First-principles data

Within DFT (PBEsol), LaYAl2O6 [I-42m, No. 121] (+0.8% (001) biaxial strain) is found to have an E_strained − E_unstrained of 1.283 meV atom⁻¹ and a mean in-plane stress (negative in compression) of 2.711 GPa.
Within DFT (PBE), cubic Rb2SnI6 (-1.2% (001) biaxial strain) is found to have an E_strained − E_unstrained of 0.464 meV atom⁻¹ and a mean in-plane stress (negative in compression) of -0.132 GPa.
Sc2PbZrO6 [Pmn21, No. 31] (uniaxial strain ε = +3% along [100]) was studied in MACE-MPA-0 (machine-learned potential), where its E_strained − E_unstrained equals 5.228 meV atom⁻¹ and its longitudinal stress in uniaxial tension (+) or compression (−) equals 4.220 GPa.
Cd2HgZn2S5 [Cm, No. 8] (ε = +1% along [010], all other strain components zero) was studied in DFT (PBE), where its E_strained − E_unstrained equals 0.539 meV atom⁻¹ and its longitudinal stress in uniaxial tension (+) or compression (−) equals 0.904 GPa.
rock-salt CsF (+1% (001) biaxial strain) was studied in MACE-MPA-0 (machine-learned potential), where its E_strained − E_unstrained equals 0.700 meV atom⁻¹ and its mean in-plane stress (negative in compression) equals 0.388 GPa.
Within non-SCC DFTB (tight binding), w-BN [P63mc] (+1.6% biaxial strain in the (10-10) plane) is found to have an E_strained − E_unstrained of 6.933 meV atom⁻¹ and a mean in-plane stress (negative in compression) of 10.45 GPa.
Within GFN1-xTB (tight binding), In3AlGa2N6 [P31m, No. 157] (uniaxial strain ε = -3% along [0001]) is found to have an E_strained − E_unstrained of 5.437 meV atom⁻¹ and a longitudinal stress in uniaxial tension (+) or compression (−) of -3.819 GPa.
Within DFT (PBEsol), Sn2SiGeO8 [Pmmm, No. 47] (ε_biax = +2% in the (001) plane, all other strains zero) is found to have an E_strained − E_unstrained of 14.71 meV atom⁻¹ and a mean in-plane stress (negative in compression) of 11.18 GPa.
Ga2Al2Sb3P [P3m1, No. 156] (-3% (0001) biaxial strain) was studied in PET-OMat-S (machine-learned potential), where its E_strained − E_unstrained equals 19.44 meV atom⁻¹ and its mean in-plane stress (negative in compression) equals -3.894 GPa.
PtH4 [I41md, No. 109] (+2% (001) biaxial strain) was studied in PET-OMAD-S (machine-learned potential), where its E_strained − E_unstrained equals 1.176 meV atom⁻¹ and its mean in-plane stress (negative in compression) equals 1.189 GPa.
Within PET-OMat-S (machine-learned potential), GeSi5N8 [Pm, No. 6] (-2% (001) biaxial strain) is found to have an E_strained − E_unstrained of 12.13 meV atom⁻¹ and a mean in-plane stress (negative in compression) of -9.048 GPa.
Within rev-vdW-DF2, WMoSeTe3 [P3m1, No. 156] (+1.5% [11-20]/[1-100] shear strain) is found to have an E_strained − E_unstrained of 0.937 meV atom⁻¹ and a shear stress σs of 0.835 GPa.
SnSi2Ge3 [I-4m2, No. 119] (ε_biax = +3% in the (001) plane, all other strains zero) was studied in DFT (PBE) (remark: doubtful), where its E_strained − E_unstrained equals 17.99 meV atom⁻¹.
GdS [Fm-3m] (+1.5% biaxial strain in the (11-20) plane) was studied in SevenNet-0 (machine-learned potential), where its E_strained − E_unstrained equals 3.807 meV atom⁻¹ and its mean in-plane stress (negative in compression) equals 1.825 GPa.
Within PET-OMAD-S (machine-learned potential), TaTi3Si4 [Pmmm] (+1.6% biaxial strain in the (001) plane) is found to have an E_strained − E_unstrained of 4.197 meV atom⁻¹ and a mean in-plane stress (negative in compression) of 2.775 GPa.
Within DFT (PBEsol), Ge2Si [P3m1] (+2% uniaxial strain along [11-20]) is found to have an E_strained − E_unstrained of 3.550 meV atom⁻¹ and a longitudinal stress in uniaxial tension (+) or compression (−) of 2.608 GPa.
Ga2AlAs2Sb [I-4m2, No. 119] (+1% (001) biaxial strain) was studied in DFT (PBEsol), where its E_strained − E_unstrained equals 1.492 meV atom⁻¹ and its mean in-plane stress (negative in compression) equals 0.969 GPa.
B20 RuSi (-0.75% (110) biaxial strain) was studied in DFT (PBE), where its E_strained − E_unstrained equals 1.930 meV atom⁻¹ and its mean in-plane stress (negative in compression) equals -3.116 GPa.
Within DFT (PBEsol), wurtzite AlAs [P63mc, No. 186] (uniaxial strain ε = -2.4% along [11-20]) is found to have an E_strained − E_unstrained of 4.567 meV atom⁻¹ and a longitudinal stress in uniaxial tension (+) or compression (−) of -2.652 GPa.
NaLi2F3 [P2/m, No. 10] (-1% (010) biaxial strain) was studied in DFT (PBEsol), where its E_strained − E_unstrained equals 1.147 meV atom⁻¹ and its mean in-plane stress (negative in compression) equals -1.339 GPa.
Within GFN1-xTB (tight binding), Sn2GeSi2 [R3m, No. 160] (+1% (0001) biaxial strain) is found to have an E_strained − E_unstrained of 1.837 meV atom⁻¹ and a mean in-plane stress (negative in compression) of 1.107 GPa.
chlorargyrite (AgCl) (uniaxial strain ε = +3% along [001]) was studied in r²SCAN+D4, where its E_strained − E_unstrained equals 2.485 meV atom⁻¹ and its longitudinal stress in uniaxial tension (+) or compression (−) equals 1.229 GPa.
Within rigid-ion Morse (force field), ZrO2 [P42/nmc] (+4.5% shear strain between [001] and [100]) (remark: doubtful: this method may have relaxed the cell to another structure than the given one) is found to have an E_strained − E_unstrained of 7.730 meV atom⁻¹ and a shear stress σs of 4.982 GPa.
Within DFT (PBEsol), CdHgTe2 [P-4m2] (-2% uniaxial strain along [100]) is found to have an E_strained − E_unstrained of 1.649 meV atom⁻¹ and a longitudinal stress in uniaxial tension (+) or compression (−) of -0.775 GPa.